DFT results

bimolecular gas-phase exchange IrF6 + SiH2I2 → IrF5I + SiH2FI
functional: PBE0-D3(BJ)//ωB97X-D3(BJ)
remark: not checked against measurements; one step's saddle wasn't found in DFT; strong spin-orbit coupling is left out
transition-state enthalpy at 298 K (relative to the separated reactants, quartet path, step 2 of 2): -21.5 kJ/mol

the gas-phase ligand exchange Ru(EtCp)2 + Al(CH3)3 → Ru(EtCp)(CH3) + Al(EtCp)(CH3)2
functional: ωB97M-V//ωB97X-D3(BJ)
remark: not checked against measurements
transition-state enthalpy at 298 K (relative to the separated reactants, singlet path, step 2 of 2): 201.3 kJ/mol

bimolecular gas-phase exchange MoF6 + AlH(CH3)2 → MoHF5 + Al(CH3)2F
functional: PBE0-D3(BJ)//ωB97X-D3(BJ)
remark: not checked against measurements
transition-state enthalpy at 298 K (relative to the separated reactants, singlet path, step 2 of 2): -109.8 kJ/mol

the gas-phase addition MoO2Br2 + HCHO → Mo(HCOO)(OH)Br2
functional: CCSD(T)//ωB97X-D3(BJ)
remark: not checked against measurements; its basis overbinds saddles with such heavy atoms, so the barrier is probably too low
transition-state enthalpy at 298 K (relative to the separated reactants, triplet path, step 1 of 2): 249.4 kJ/mol

gas-phase reaction Ru(C2H5)Cp(CO)2 + B(OH)(OSiH3)2 → Ru(OB(OSiH3)2)Cp(CO)2 + C2H6, second reactant: a molecular model of boron's hydroxyl; surface modeled: silica
functional: PBE0-D3(BJ)//ωB97X-D3(BJ)
remark: not checked against measurements
transition-state enthalpy at 298 K (relative to the separated reactants, singlet path, step 2 of 2): 152.8 kJ/mol

gas-phase silylation Rh(hfac)(CO)2 + SiH4 → Rh(SiH3)(CO)2 + Hhfac, Hhfac: hexafluoroacetylacetone (enol), hfac: hexafluoroacetylacetonate
functional: PW6B95-D3(BJ)//ωB97X-D3(BJ)
remark: not checked against measurements; DFT didn't confirm the whole path; the saddle lies below the separated products; a lower saddle may exist; part of the path wasn't followed, so the barrier may be higher
transition-state enthalpy at 298 K (relative to the separated reactants, singlet path): 105.8 kJ/mol

gas-phase oxidative addition Ru(PhEt) + H2 → RuH2(PhEt), PhEt: ethylbenzene
functional: PBE0-D3(BJ)//ωB97X-D3(BJ) (ωB97X-V for some structures)
remark: the same calculation in ωB97M-V missed its lab check on activation energies; DFT didn't confirm the whole path
transition-state enthalpy at 298 K (relative to the separated reactants, triplet path, step 2 of 2): -67.1 kJ/mol

gas-phase conversion of TaI5 to Ta(NH2NH)I4 via protonolysis by N2H4 with release of HI
functional: PBE0-D3(BJ)//ωB97X-D3(BJ)
remark: the same calculation in ωB97M-V missed its lab check on activation energies
transition-state enthalpy at 298 K (relative to the separated reactants, singlet path, step 2 of 2): -57.1 kJ/mol

bimolecular gas-phase exchange RhCl(CO)2 + AlH(CH3)2 → RhH(CO)2 + Al(CH3)2Cl
functional: PW6B95-D3(BJ)//ωB97X-D3(BJ)
remark: not checked against measurements
transition-state enthalpy at 298 K (relative to the separated reactants, singlet path, step 2 of 2): -197.5 kJ/mol

bimolecular gas-phase exchange Ni(CH2CHCH2)2 + AlCl3 → Ni(CH2CHCH2)Cl + Al(CH2CHCH2)Cl2
functional: r²SCAN-D4//ωB97X-D3(BJ)
remark: not checked against measurements; a lower saddle may exist
transition-state enthalpy at 298 K (relative to the separated reactants, singlet path, step 1 of 2): -35.3 kJ/mol

bimolecular gas-phase exchange RhF6 + AlCl3 → RhClF5 + AlCl2F
functional: PW6B95-D3(BJ)//ωB97X-D3(BJ)
remark: not checked against measurements; a lower saddle may exist
transition-state enthalpy at 298 K (relative to the separated reactants, quartet path, step 2 of 2): -164.1 kJ/mol

gas-phase reaction HCl + Si(NH2)4 → NH3 + SiCl(NH2)3, second reactant: a molecular model of an amino group; surface modeled: silicon nitride
functional: r²SCAN-D4//ωB97X-D3(BJ)
remark: not checked against measurements
transition-state enthalpy at 298 K (relative to the separated reactants, singlet path, step 1 of 2): -56.0 kJ/mol